Computed values

scalar-relativistic r2SCAN predicts that a single gas-phase pair of neutral Sn and Bi atoms (lowest electronic state found, the interaction energy over the bare nuclei's repulsion) (remark: not checked against measurements) has a screening function φ(0.9 Å) of 0.00870, a screening function φ(1 Å) of 0.00614 and a screening function φ(1.1 Å) of 0.00431.
scalar-relativistic r2SCAN gives a single gas-phase pair of neutral Ca and Rb atoms (lowest electronic state found, the interaction energy over the bare nuclei's repulsion) (remark: not checked against measurements) a screening function φ(0.25 Å) of 0.189, a screening function φ(0.3 Å) of 0.148, a screening function φ(0.35 Å) of 0.120, a screening function φ(0.4 Å) of 0.0974, a screening function φ(0.45 Å) of 0.0774 and a screening function φ(0.5 Å) of 0.0626.
scalar-relativistic r2SCAN gives a single gas-phase pair of neutral Be and S atoms (lowest electronic state found, the interaction energy over the bare nuclei's repulsion) (remark: not checked against measurements) a screening function φ(0.07 Å) of 0.634, a screening function φ(0.1 Å) of 0.539, a screening function φ(0.125 Å) of 0.475, a screening function φ(0.15 Å) of 0.422, a screening function φ(0.2 Å) of 0.344 and a screening function φ(0.25 Å) of 0.286.
scalar-relativistic r2SCAN gives an isolated pair of neutral Ne and V atoms (lowest electronic state found, the interaction energy over the bare nuclei's repulsion) (remark: not checked against measurements; r2SCAN's free V atom has a configuration that isn't the lowest in CCSD(T)) a screening function φ(0.7 Å) of 0.0348, a screening function φ(0.8 Å) of 0.0253, a screening function φ(0.9 Å) of 0.0189, a screening function φ(1 Å) of 0.0141, a screening function φ(1.1 Å) of 0.0101 and a screening function φ(1.2 Å) of 0.00708.
scalar-relativistic r2SCAN gives a single gas-phase pair of neutral Ar and Mo atoms (lowest electronic state found, the interaction energy over the bare nuclei's repulsion) (remark: not checked against measurements) a screening function φ(2 Å) of 0.000592, a screening function φ(2.2 Å) of 0.000324, a screening function φ(2.4 Å) of 0.000182, a screening function φ(2.6 Å) of 0.000103, a screening function φ(2.8 Å) of 5.9e-05 and a screening function φ(3 Å) of 3.29e-05.
scalar-relativistic r2SCAN predicts that a single gas-phase pair of neutral Se and Cd atoms (lowest electronic state found, the interaction energy over the bare nuclei's repulsion) (remark: not checked against measurements) has a screening function φ(1.3 Å) of 0.00251, a screening function φ(1.4 Å) of 0.00172, a screening function φ(1.5 Å) of 0.00116, a screening function φ(1.6 Å) of 0.000762, a screening function φ(1.8 Å) of 0.000265 and a screening function φ(2 Å) of 2.01e-05.
scalar-relativistic r2SCAN predicts that a single gas-phase pair of neutral P and Au atoms (lowest electronic state found, the interaction energy over the bare nuclei's repulsion) (remark: not checked against measurements) has a screening function φ(0.6 Å) of 0.0329, a screening function φ(0.7 Å) of 0.0228, a screening function φ(0.8 Å) of 0.0161, a screening function φ(0.9 Å) of 0.0111, a screening function φ(1 Å) of 0.00762 and a screening function φ(1.1 Å) of 0.00516.
scalar-relativistic r2SCAN predicts that an isolated pair of neutral Kr atoms (lowest electronic state found, the interaction energy over the bare nuclei's repulsion) (remark: this method missed its lab check on noble gases' repulsion below 80 eV) has a screening function φ(3.5 Å) of 6.28e-06 and a screening function φ(3.75 Å) of 6.78e-07.
scalar-relativistic r2SCAN predicts that a single gas-phase pair of neutral Cl and Cs atoms (lowest electronic state found, the interaction energy over the bare nuclei's repulsion) (remark: not checked against measurements) has a screening function φ(0.25 Å) of 0.179, a screening function φ(0.3 Å) of 0.142, a screening function φ(0.35 Å) of 0.111, a screening function φ(0.4 Å) of 0.0895, a screening function φ(0.45 Å) of 0.0733 and a screening function φ(0.5 Å) of 0.0612.
scalar-relativistic r2SCAN gives a single gas-phase pair of neutral Ar and Se atoms (lowest electronic state found, the interaction energy over the bare nuclei's repulsion) (remark: not checked against measurements) a screening function φ(1.8 Å) of 0.000852, a screening function φ(2 Å) of 0.000500, a screening function φ(2.2 Å) of 0.000377, a screening function φ(2.4 Å) of 0.000274, a screening function φ(2.6 Å) of 0.000145 and a screening function φ(2.8 Å) of 7.23e-05.
scalar-relativistic r2SCAN predicts that a single gas-phase pair of neutral La and Os atoms (lowest electronic state found, the interaction energy over the bare nuclei's repulsion) (remark: not checked against measurements; r2SCAN's free La atom has a configuration that isn't the lowest in CCSD(T); lacks spin-orbit coupling, which matters here) has a screening function φ(1.8 Å) of -4.78e-05 and a screening function φ(2 Å) of -0.000158.
scalar-relativistic r2SCAN gives a single gas-phase pair of neutral S and Ge atoms (lowest electronic state found, the interaction energy over the bare nuclei's repulsion) (remark: not checked against measurements) a screening function φ(0.2 Å) of 0.262, a screening function φ(0.25 Å) of 0.203, a screening function φ(0.3 Å) of 0.157, a screening function φ(0.35 Å) of 0.124, a screening function φ(0.4 Å) of 0.100 and a screening function φ(0.45 Å) of 0.0824.